Simulation summary

bare Mo(110) surface, band of the rock of CH3 bonded to C (mixed with the twist of CH2 bonded to C and three Mo; the lower in wavenumber of 2 such; one mode per cell) at the reacting site before the step Et* + H* → C2H6 (earlier: C2H6 dissociates at a bond to H), 1.1 nm² per periodic cell by rev-vdW-DF2 (remark: not checked against measurements) → infrared intensity (per cell, field normal to the surface) 0.0 km/mol
pristine Cu(111), Cl atom (in Cl3Mo; bonded to Mo, and to Cu of the surface; one of 2 alike) of the adsorbed product of the step MoCl4* → MoCl3* + Cl* (earlier: MoCl5 dissociates at its bond to Cl), adsorption density 1.14 nm⁻² by r2SCAN on r2SCAN+rVV10 geometries (remark: the product may have lower forms) → Bader charge of Cl (ground state) -0.54 e, Bader charge of Cl (with the core hole, counting its charge) -0.03 e, adsorbate's gain of Bader electrons with the core hole (which overstates the charge transfer) 0.74, range of the initial-state Cl 2p3/2 shifts over the like atoms (highest less lowest) 0.12 eV
hydrogen-terminated 4H-SiC(000-1) with one C-H bond per top-layer C atom, etch step (*Si)3CH + F2(g) → (*Si)2CHF + *SiF (F2 breaking the C-Si back bond), A_cell = 0.98 nm² by HSE06-D3(BJ)//r2SCAN+rVV10 (remark: on the hexagonally stacked one of this polytype's two terraces) → calculated gap of the thin slab with its surface states (before the step) 3.52 eV, highest occupied level of the slab (before the step, relative to vacuum) -4.48 eV, lowest unoccupied level of the slab (before the step, relative to vacuum) -0.96 eV, calculated gap of the thin slab with its surface states (after the step, with any gaseous product gone) 3.47 eV, highest occupied level of the slab (after the step, with any gaseous product gone, relative to vacuum) -5.24 eV, lowest unoccupied level of the slab (after the step, with any gaseous product gone, relative to vacuum) -1.78 eV
the transition state of the gas-phase ligand exchange ReF6 + AlCl3 → ReClF5 + AlCl2F, doublet path, step 2 of 2 by ωB97X-D3(BJ) → Al-F distance (bond that the reaction forms) 1.71 Å, Al-F Mayer bond order (bond that the reaction forms) 0.85
HfZrO₄ (Pc, monoclinic), W substitutional on Hf next to a Sr substitutional on Hf (WHf–SrHf), ordered alloy, ground-state structure in each charge state by DD-r2SCAN (remark: not checked against measurements) → lowest principal value of the elastic dipole (positive if it expands the crystal) (charge 0) 8.8 eV, middle principal value of the elastic dipole (positive if it expands the crystal) (charge 0) 13.0 eV, highest principal value of the elastic dipole (positive if it expands the crystal) (charge 0) 16.1 eV
gaseous Rh(PH3), name: (phosphine)rhodium by G0W0@ωB97X-D3(BJ)//ωB97X-D3(BJ) (remark: not checked against measurements) → binding energy of occupied level 7 (counted from the highest, with levels of like energy grouped) 13.7 eV, binding energy of occupied level 8 (counted from the highest, with levels of like energy grouped) 20.9 eV
a-HfAl₂O₅, reaction Al-O + HCl → Al-Cl + H-O of one molecule with one Al-O bond, for one representative 1.68 Å Al–O bond, attacked Al coordinated by 4 O, leaving O by 2 Al, Al–O–Al angle 139° by rev-vdW-DF2 on r2SCAN+rVV10 geometries (remark: the same calculation in r2SCAN+rVV10 missed its lab check on reaction energies; a learned potential made the glass; other bonds change too; the search is unsure in glasses with a metal; the molecule falls apart with no barrier; the attacked bond doesn't fully break) → reaction energy (from the free gas and the empty glass, negative if favourable) 1.60 eV
amorphous In-Ga oxide (In:Ga = 1:5), O atom (bonded to 1 In and 2 Ga; 3.28 Å from the defect) at interstitial H (charge -1; as a hydroxyl; nearest metals Ga at 2.6 Å, Ga at 2.6 Å, Ga at 2.7 Å, Ga at 2.8 Å and Ga at 3.0 Å) by r²SCAN (remark: such values missed their lab check; a learned potential made the glass; metals trap two of the electrons, and in HSE06 such forms are almost never as stable as charge +1; includes a lasting rearrangement of the glass) → quadrupole coupling C_Q of ¹⁷O 1.59 MHz, field-gradient asymmetry η 0.20